Computed values

SbNi₂AlO₆ (R3, rhombohedral), (0001) in-plane biaxial strain of +1% by DFT-PBE => me* 0.35 m0
CaBaF₂Cl₂ (R3m, rhombohedral) by PBE+D3 => me* 0.53 m0
Zn₃MgSe₂Te₂ (Pm, monoclinic) by DFT-r2SCAN => me* 0.14 m0
BiSbSe₃, sheet, in-plane strain: +1.2%, biaxial by DFT-PBE => me* 0.11 m0
In2ScAlN4 (Cm), +1% uniaxial strain along [100] by DFT-PBE => me* 0.18 m0
WSnO₅ (I4mm, tetragonal) by DFT-r2SCAN => me* 1.31 m0
Zr₂N₂O (I4/mmm, tetragonal) by DFT-PBE (remark: doubtful) => me* 0.34 m0
PbBaCs₂Cl₆ (P4/mmm, tetragonal), P = 6 GPa by GLLB-SC => me* 0.34 m0
PtSe₂, sheet, ΔL/L0 = +2.4% along the in-plane direction orthogonal to a shortest lattice vector, other dimensions clamped by PW91 (remark: doubtful) => me* 0.29 m0
Pb2ZrHfO6 (Pmm2), -2% biaxial strain in the (001) plane by DFT-PBEsol => me* 0.32 m0
ZrHfMg₂O₆ (P4/mmm, tetragonal) by DFT-PBE => me* 0.24 m0
ordered Ge₂.₅Si₀.₅N₄ (I-4, tetragonal) by LAK => me* 0.28 m0